Computed values

## diffusion of niobium along the Σ3 (112)[1-10] symmetrical tilt grain boundary in body-centered cubic molybdenum
RPBE results
remark: the same calculation in r2SCAN missed its lab check
activation energy including any defect formation (along [1-10]): 3.70 eV
activation energy including any defect formation (along [11-1]): 3.58 eV
activation energy in the easiest direction minus the bulk's: -0.40 eV
activation energy in the easiest direction minus the bulk's, plus the segregation energy: -0.36 eV

## B diffusion in the W bulk
r²SCAN results
remark: this method missed its lab check
activation energy including any defect formation: 1.70 eV

## B diffusion along the coincidence interface of Ru(0001) with Ta-terminated WC-type TaN(0001), 16:13 coincidence cell, rotation angle 13.9°, TaN strained by 2.2% and 2.2%
RPBE results
remark: the same calculation in r2SCAN missed its lab check; an idealized interface
activation energy including any defect formation (along [2-1-10]): 2.55 eV
activation energy including any defect formation (along [01-10]): 2.55 eV
activation energy in the easiest direction minus the bulk's: 0.88 eV
activation energy in the easiest direction minus the bulk's, plus the segregation energy: -0.71 eV

## B diffusion along the Σ9 (114)[1-10] symmetric tilt grain boundary in fcc Rh
RPBE results
remark: the same calculation in r2SCAN missed its lab check
activation energy including any defect formation (along [1-10]): 0.87 eV
activation energy including any defect formation (along [22-1]): 2.01 eV
activation energy in the easiest direction minus the bulk's: -1.17 eV
activation energy in the easiest direction minus the bulk's, plus the segregation energy: -1.69 eV

## Y diffusion along the Rh(111)/Ti-terminated TiN(111) coincidence interface, 16:13 coincidence cell, rotation angle 13.9°, TiN strained by -0.4% and -0.4%
RPBE results
remark: the same calculation in r2SCAN missed its lab check; an idealized interface
activation energy including any defect formation (along [-101]): 2.61 eV
activation energy including any defect formation (along [1-21]): 2.61 eV
activation energy in the easiest direction minus the bulk's: -0.29 eV
activation energy in the easiest direction minus the bulk's, plus the segregation energy: -0.57 eV

## N diffusion along the coincidence interface of Ru(0001) with N-terminated TiN(111), 16:13 coincidence cell, rotation angle 13.9°, TiN strained by 0.3% and 0.3%
GGA-PBEsol results
remark: the same calculation in r2SCAN missed its lab check; an idealized interface; some host atoms leave their sites in the lowest form
activation energy including any defect formation (along [2-1-10]): 1.80 eV
activation energy including any defect formation (along [01-10]): 1.80 eV
activation energy in the easiest direction minus the bulk's: 0.74 eV
activation energy in the easiest direction minus the bulk's, plus the segregation energy: -0.21 eV

## W diffusion along the [1-210] symmetric tilt boundary with a (20-21) boundary plane in hcp Ru
r²SCAN results
remark: this method missed its lab check
activation energy including any defect formation (along [1-210]): 3.16 eV
activation energy including any defect formation (along [10-1-4]): 4.39 eV
activation energy in the easiest direction minus the bulk's: -2.11 eV
activation energy in the easiest direction minus the bulk's, plus the segregation energy: -2.31 eV

## grain boundary diffusion of Nb along the Σ5 (210)[001] symmetric tilt grain boundary in fcc Ir
RPBE results
remark: the same calculation in r2SCAN missed its lab check
activation energy including any defect formation (along [001]): 2.77 eV

## diffusion of Li along the Rh(111)–α-Al2O3(0001) coincidence boundary, Al2O3 being Al-terminated, 3:1 coincidence cell, rotation angle 30°, Al2O3 strained by -2.2% and -2.2%
r²SCAN results
remark: this method missed its lab check; an idealized interface; the cell's two interfaces act on each other across the thin layer
activation energy including any defect formation (along [-101]): 1.16 eV
activation energy including any defect formation (along [1-21]): 1.16 eV
activation energy in the easiest direction minus the bulk's: -2.30 eV
activation energy in the easiest direction minus the bulk's, plus the segregation energy: -3.16 eV

## Th diffusion along the coincidence interface of Ir(111) with TiN(001), 16:11 coincidence cell, rotation angle 4.3°, TiN strained by 3.6% and 0.3%
r²SCAN results
remark: this method missed its lab check; an idealized interface
activation energy including any defect formation (along [-101]): 3.25 eV
activation energy including any defect formation (along [1-21]): 3.25 eV
activation energy in the easiest direction minus the bulk's: 0.26 eV
activation energy in the easiest direction minus the bulk's, plus the segregation energy: -1.49 eV

## O diffusion along the coherent interface of Cu(111) with two sheets of h-BN, 1:1 coincidence cell, rotation angle 0°, BN strained by 0.7% and 0.7%
r²SCAN+rVV10 results
remark: the same calculation in r2SCAN missed its lab check; an idealized interface
activation energy including any defect formation (along [-101]): 0.61 eV
activation energy including any defect formation (along [1-21]): 0.61 eV
activation energy in the easiest direction minus the bulk's: -0.02 eV
activation energy in the easiest direction minus the bulk's, plus the segregation energy: -2.03 eV

## O diffusion along the coincidence interface of Ir(111) with Si-terminated 3C-SiC(111), matched at 4:3 surface cells, rotated by 30°, SiC strained by 1.9% and 1.9%
RPBE results
remark: the same calculation in r2SCAN missed its lab check; an idealized interface
activation energy including any defect formation (along [-101]): 1.82 eV
activation energy including any defect formation (along [1-21]): 1.82 eV
activation energy in the easiest direction minus the bulk's: -0.81 eV
activation energy in the easiest direction minus the bulk's, plus the segregation energy: -3.19 eV